Computed values

Within r²SCAN with HSE06 band edges, the a-HfO2/AgTi interface (remark: a learned potential made the glass; doubtful) is found to have a φ_Bp of 4.27 eV.
Within r²SCAN with hybrid band edges, a-Al2Ba2O5 on top of 4H-SiC (remark: a learned potential made the glass) is found to have a ΔE_v (barrier for holes) of 1.642 eV.
Within r²SCAN with hybrid band edges, a-Ca0.9Ti0.1O1.1 on top of 4H-SiC (remark: a learned potential made the glass) is found to have a ΔE_v (barrier for holes) of 2.578 eV.
Within r²SCAN+rVV10 with HSE06 band edges, P63/mmc RhTe(10-11) on C2/c Bi2Se3O10(11-1) (remark: this method failed a lab check: a barrier's change between two metals on one substrate) is found to have a φ_Bp of 2.97 eV.
Within r²SCAN with hybrid band edges, a-Ti0.7Sc0.3O1.13N0.48 on top of GaN (remark: a learned potential made the glass) is found to have a ΔE_v (barrier for holes) of 0.064 eV.
Within r²SCAN with HSE06 band edges, the a-HfSiO4/crystalline TiN interface, interfacial oxygen 2 nm⁻² (remark: a learned potential made the glass; doubtful) is found to have a φ_Bp of 3.939 eV.
Within r²SCAN with HSE06 band edges, the a-ZrO2/largely disordered BeMo interface, interfacial oxygen 2 nm⁻² (remark: a learned potential made the glass; doubtful) is found to have a φ_Bp of 4.001 eV.
cubic PbS(100) with a hexagonal V2AlC(0001) overlayer was studied in r²SCAN+rVV10 with HSE06 band edges (remark: this method failed a lab check: a barrier's change between two metals on one substrate), where its φ_Bp equals 0.16 eV.